First-principles data

Cd8S3Se3Te2 in #6, neutral Se_S (site 1 of 2), 32-atom simulation cell, with respect to the elemental phases by HSE06 (remark: doubtful: it includes the strain energy of another functional's geometry) => E_f 0.03 eV
Sc2S2BrI in #25, nanosheet, 2 ML by r²SCAN+D3(BJ) => electron band mass 1.03 mₑ
Ba2ScBiO6 in #148, N_O, 1 out of 18 by WC => net magnetic moment of the simulation cell (spin only) 1 μ_B, maximum spin magnetic moment on a single atom 0.800 μ_B
InGaZnO4 in #63, Si_Ga, 1 out of 4 by r²SCAN+SOC => calculated widest band gap in the vicinity of the Fermi level 1.499 eV, calculated gap between the highest occupied and lowest unoccupied levels 0.000 eV; vs measured: undoped InGaZnO4 (phase not stated): band gap 3.4 eV